Simulation summary

## monoclinic CaNb4O8 (space group Cm)
r2SCAN results
bulk modulus: 177 GPa

## tetragonal Ni5GeP (space group P4/mmm)
r2SCAN results
bulk modulus: 211 GPa

## O3-NaScO2
r2SCAN+rVV10 results
bulk modulus: 118 GPa

## rhombohedral Y3MgZn4 (space group R-3m)
r2SCAN+rVV10 results
bulk modulus: 65 GPa

## orthorhombic LaCuGa2 (space group Cmmm)
r2SCAN results
bulk modulus: 83 GPa

## orthorhombic Ag3NbTe2Se2 (space group Cmm2)
r2SCAN+rVV10 results
bulk modulus: 25 GPa

## cubic NiC4O4 (space group Pa-3)
r2SCAN+rVV10 results
bulk modulus: 10 GPa

## orthorhombic Sb(TeO3)Cl (space group Pnma)
r2SCAN+D4 results
bulk modulus: 33 GPa